Within HSE, WAs in Pnma (+1% biaxial strain in the (001) plane) is found to have a computed electronic band gap of 0.00 eV.
HfSSe5Sn2 in P3m1, trigonal (-0.75% [1-100] uniaxial strain) was studied in r²SCAN+D3(BJ), where its atomic volume equals 25.4 Å^3/atom.
Within GGA-PBEsol, GaMn2NRu in P4/mmm, tetragonal is found to have an atomic volume of 11.2 Å^3/atom.
CaNNi in P4/mmm, tetragonal was studied in GGA-PBEsol, where its mass density equals 4.292 g/cm3, its average nearest-neighbour interatomic distance equals 1.998 Å, its a-axis length equals 3.534 Å, its unit-cell parameter c equals 3.494 Å and its mean Ca-site bond distance (CN = 4) equals 2.499 Å.
Within CHGNet 0.3.0 (machine-learned potential), AgNbO4Zn in I-4, tetragonal is found to have a C44 of 3.68 GPa, a Poisson's ratio (Hill) of 0.450, an aggregate compressional wave velocity VP of 3.171 km/s, a transverse acoustic velocity vT in polycrystalline form of 0.955 km/s and a ΘD (elastic) of 125.3 K.
Within OFR2, CHfRu3 in Pm-3m, cubic (ε_biax = +1.6% in the (110) plane) is found to have a DOS within ~0.2 eV of EF of 0.298 states/eV per atom, a ΔE vs. the undeformed cell of 11.23 meV per atom and an avg. in-plane stress (+ = tension) of 8.456 GPa.
Within HSE, Fe2Pt5Zn in I4/mmm (spins ferromagnetic) is found to have a DOS within ~0.4 eV of EF of 0.389 states/eV per atom, a spin polarization P close to the Fermi level of -27.76 % and a maximum atom-resolved spin moment of 3.637 μB.
Na2O6SZr in R-3, rhombohedral was studied in DFT-LDA (remark: doubtful: it includes the strain energy of another functional's geometry), where its ΔHf equals -2.26 eV atom⁻¹.
I6InMnSnTl in R3, rhombohedral was studied in GGA-PBEsol, where its ΔHf equals -0.60 eV atom⁻¹.
Within GGA-PBEsol, CoH6RbZn in P312, trigonal is found to have a C13 of 16.54 GPa, a C33 of 59.32 GPa, a C44 of 9.13 GPa, a Poisson's ratio (Hill) of 0.310, an aggregate compressional wave velocity VP of 4.215 km/s and a transverse acoustic velocity vT in polycrystalline form of 2.212 km/s.
Within PBEsol+DMFT, V2SSe3 in Pmn21 (on the lattice of Sn2SSe3) is found to have a computed electronic band gap of 0.00 eV.
Pd2Pt13 in P-1 was studied in EAM (force field), where its polycrystalline shear modulus in the Voigt-Reuss-Hill approximation equals 63.46 GPa, its isotropic Young's modulus in the Voigt–Reuss–Hill (VRH) scheme equals 177.2 GPa, its Poisson's ratio (Hill) equals 0.396, its aggregate compressional wave velocity VP equals 4.257 km/s, its transverse acoustic velocity vT in polycrystalline form equals 1.767 km/s and its ΘD (elastic) equals 241.5 K.